At the r2SCAN+rVV10 level, V(110) deposited on polar orthorhombic hafnia-type ZrO2(110) (remark: this method failed a lab check: a work of adhesion's change between two substrates) shows a separation work of 2.53 J m-2, a min(W_sep, 2γ_metal) of 2.53 J m-2 and a contact angle θ of 97.8 °.
According to r2SCAN+rVV10, Pm-3m TiIr3(110) on Fm-3m CoSi2(110) has an ideal work of separation (W_sep) of 4.98 J m-2, a shortest nearest-neighbour distance across the interface of 2.35 angstrom and a contact potential difference (CPD) of -0.224 eV.
At the r2SCAN with hybrid band edges level, amorphous Mg0.5Si0.5O1.09N0.27 on 4H-SiC (remark: a learned potential made the glass) shows a valence band lineup (semiconductor measured from the insulator) of 1.74 eV.
At the r2SCAN+rVV10 with HSE06 band edges level, RbF(100) [Fm-3m] on CsO(011) [Immm] shows a valence band lineup (film measured from the substrate) of -4.62 eV and a conduction band lineup (film measured from the substrate) of -0.110 eV.